With r²SCAN, we obtain for Ge2Ir [Fm-3m, #225] an enthalpy of formation of -0.22 eV per atom.
With r2SCAN+rVV10, we obtain for GeIn2SeTe (01-14) [P3m1, #156] (remark: may be polar) a surface formation energy of 0.61 J/m^2.
With r2SCAN, against HSE06's band edges, we obtain for antisite Mg on the Al sublattice (Mg_Al) in Al2MgO4 spinel [Fd-3m, #227] a defect acceptor level above the valence band edge of 1.67 eV and a depth of the deepest CTL from the closest band edge of 1.67 eV.
Calculations on AgBiI4 [P4122] with r2SCAN+rVV10 yield a modulus of rigidity of 8 GPa and an elastic modulus of 20 GPa.
With r²SCAN, we obtain for Fe10Mo2Nd [Immm, #71] an enthalpy of formation of 0.10 eV per atom.
Calculations on Ca2O3Sr [I4/mmm, #139] with r²SCAN yield a modulus of rigidity of 71 GPa and an elastic modulus of 175 GPa.
Calculations on AlFe [P4/mmm, #123] with r2SCAN, from the Fermi surface yield a mean plasma frequency of 4.71 eV.
Calculations on the (001) surface of TiO2(B) [C2/m] (on: cation) with r2SCAN+U yield a cation-site H2O adsorption energy of -0.57 eV, a cation-site NH3 adsorption energy of -0.73 eV and a H2O adsorption energy minus NH3 adsorption energy on a metal/metalloid cation of 0.16 eV.